Calculated properties

With DFT (r2SCAN), we obtain for Hf3Zr9O4 (#155) a volume of 17.8 Å3/atom.

Calculations on rock-salt yttrium nitride with perturbation theory (r2SCAN) yield an electronic dielectric constant supplied to AMSET of 9.6.

With r2SCAN+rVV10, we obtain for Mg2HgS3 (#36) a ΔEf of -1.16 eV atom⁻¹.

Calculations on Ca3Ni4Ga4 (I-43m) with DFT (r2SCAN) yield a bulk modulus B0 of 87 GPa.

With DFT (r2SCAN), we obtain for the (121) face of Ba3Ir (#62) a workfunction of 2.28 eV.

Calculations on MgIn2SnAs4 (#121) with r2SCAN's bands fitted to HSE06's (with spin-orbit coupling) yield an Eg used (HSE06+SOC) of 0.85 eV.

Calculations on In3GeO6 (#36) with DFT (r2SCAN) yield a modulus of rigidity (G) of 46 GPa and an elastic modulus (E) of 125 GPa.

Calculations on Hf2TiO6 (#136) with DFT (r2SCAN) yield a r2SCAN-BTE κl ∥ a at 300 K of 7.11 W/(m·K), a r2SCAN lattice thermal conductivity κL in the b direction at 300 K from the phonon Boltzmann equation of 7.11 W/(m·K), a κL,c(300 K) from DFT (r2SCAN) + phonon BTE of 8.28 W/(m·K), a thermal-conductivity-weighted median phonon mean free path at 300 K from r2SCAN BTE calculations of 19.9 nm, an isotopically pure average lattice thermal conductivity at 300 K (r2SCAN, BTE) of 7.55 W/(m·K) and a 4ph scattering rate Γ_4ph normalised by the total rate for heat-carrying modes at 300 K (BTE with r2SCAN force constants) of 11.1 %.

Calculations on ZrTi2N (P63/mmc) with DFT (r2SCAN) yield an energy width of the hyperbolic regime of 0.00 eV, a chroma C* of 3, a perceptual lightness L* of 80, a CIELAB a* of -3, a CIELAB b* of 0.0 and a lowest plasma energy Ep over electric-field directions of 2.21 eV.

Calculations on Au2SnO3 (P212121) with G₀W₀@r2SCAN, with spin-orbit coupling where it matters, averaged at 300 K, over all directions yield a ⟨me*⟩ (G₀W₀) of 0.703 mₑ.

Calculations on CrCo6Ga5 (#65) with r2SCAN+DMFT at 600 K with a fixed double counting, paramagnetic, with an assumed rate for phonons yield a DMFT resistivity at 600 K of 151.1 μΩ cm and a Seebeck coefficient S of the paramagnetic phase at T = 600 K from DMFT of -25 μV K⁻¹.

With r2SCAN+rVV10, we obtain for Sr4Bi2O (#107) a volume of 31.2 Å3/atom.

Calculations on SnSi2O6 (#15) with DFT (r2SCAN) yield a r2SCAN-BTE phonon thermal conductivity at 300 K, maximised over all directions of 16.37 W/(m·K).

With DFT (r2SCAN), we obtain for MoSi2-type Hf2Cu (#139) a mass density of 12.56 g/cm3, an energy above the convex hull of competing phases of -41 meV per atom, an E_coh per atom of 5.69 eV atom⁻¹ and a DOS at EF of 0.47 per eV per atom.

Calculations on strontium zirconate (#63) with DFT (r2SCAN) yield an electronic dielectric permittivity εel (r2SCAN meta-GGA) of 4.24.

Calculations on Pt2RhGe (#140) with G₀W₀@r2SCAN yield a G0W0 electron lifetime at 2 eV of 7.0 fs, an electron λ_inel (2 eV, G₀W₀) of 3.6 nm, an electron λ_inel (5 eV, G₀W₀) of 1.8 nm, a hot-hole lifetime at 2 eV (G0W0) of 3.6 fs and an inelastic scattering length of holes at 2 eV in the G0W0 approximation of 0.8 nm.

With DFT (r2SCAN), we obtain for Pt3Cd2 (#155) a degree of current spin polarization (negative when minority-spin dominated) of 0.00 %, a smallest principal value of the plasma frequency tensor of 3.54 eV, a maximum directional plasma frequency ωp,max of 3.72 eV, a product of bulk resistivity and electron mean free path of 16.1 10⁻¹⁶ Ω m², a resistivity × electron MFP, best axis of 13.4 10⁻¹⁶ Ω m² and a ρλ along the worst axis of 18.0 10⁻¹⁶ Ω m².

Calculations on InAl2Sb3 (#9) with r2SCANh yield a calculated smallest valence-to-conduction band separation at the same k-point of 1.76 eV, a calculated Eg (with SOC) of 1.54 eV, a mass density of 4.78 g/cm3 and an energy above the convex hull of competing phases of 3 meV per atom.

With DFT (r2SCAN), we obtain for Be2GeSiP4 (#82) an electron-phonon coupling strength calculated with r2SCAN at a hole concentration of 0.1 per atom of 0.44, a r2SCAN logarithmically averaged phonon energy ħω_log at a doping of 0.1 holes per atom of 33.2 meV, a r2SCAN superconducting transition temperature from anisotropic theory with 0.1 holes per atom of 2.2 K and a superconducting critical temperature Tc at a hole concentration of 0.1 per atom in r2SCAN of 2.2 K.

Calculations on CdPb2Bi2 (I4/mmm) with r2SCAN, intrinsic part, bands filled at 300 K yield a r2SCAN spin Hall conductivity with spin polarization parallel to the spin current of 25 ħ/e S/cm and a spin Hall conductivity σSH from the r2SCAN meta-GGA of 951 ħ/e S/cm.

With hybrid DFT (HSE06), we obtain for Na2MgSn2S6 (#12) a calculated band gap of 2.65 eV.

Calculations on SrAu2GeS4 (#23) with r2SCAN+rVV10 yield a bulk modulus B0 of 36 GPa.

With DFT (r2SCAN), we obtain for YHf2Ru3 (#164) a volume of 17.6 Å3/atom.

Calculations on CaMn2P2 (#164) with DFT (r2SCAN) (remark: without scattering by spins) yield a r2SCAN-BTE κl ∥ a at 300 K of 10.79 W/(m·K), a r2SCAN lattice thermal conductivity κL in the b direction at 300 K from the phonon Boltzmann equation of 10.79 W/(m·K), a κL,c(300 K) from DFT (r2SCAN) + phonon BTE of 9.42 W/(m·K), an isotopically pure average lattice thermal conductivity at 300 K (r2SCAN, BTE) of 10.39 W/(m·K) and a r2SCAN-BTE phonon thermal conductivity at 300 K, maximised over all directions of 10.79 W/(m·K).

As measured, Y2Co17 (Th2Ni17 type, P63/mmc) has a density of 8.003 g/cm³ (X-ray density). Calculations on rhombohedral Y2Co17 with DFT (r2SCAN) yield a mass density of 8.20 g/cm3, an energy above the convex hull of competing phases of 0 meV per atom, an E_coh per atom of 4.71 eV atom⁻¹ and a DOS at EF of 0.92 per eV per atom.

With DFT (r2SCAN), we obtain for CaTm2O4 (#62) (remark: 4f moments left out) a magnetic moment of 0.00 μ_B/atom.

Calculations on Cu2MgSiSe2S2 (#31) (temperature: 300) with DFT (r2SCAN) yield a κL,c(300 K) from DFT (r2SCAN) + phonon BTE of 3.98 W/(m·K).

Calculations on the (112) face of W3Al8 (#12) with DFT (r2SCAN) yield a workfunction of 4.37 eV.

Calculations on Rh5Sn (#65) with the Boltzmann equation for a metal (r2SCAN, scaled by Ziman's formula, with PBEsol's spin-orbit correction) yield a phonon-limited resistivity at 77 K from the Ziman formula (r2SCAN, including any spin-orbit correction) of 4.53 μΩ cm.

With DFT (r2SCAN), we obtain for aluminate sodalite Ca4Al6O12Te a 4ph scattering rate Γ_4ph normalised by the total rate for heat-carrying modes at 300 K (BTE with r2SCAN force constants) of 19.7 %.

With r2SCAN+rVV10, we obtain for Ag2HgGeTe3Se (#8) a modulus of rigidity (G) of 12 GPa and an elastic modulus (E) of 32 GPa.

Calculations on CuCd2GaTe4 (I-4) with DD-RSH-CAM with spin-orbit coupling yield a calculated band gap of 1.35 eV.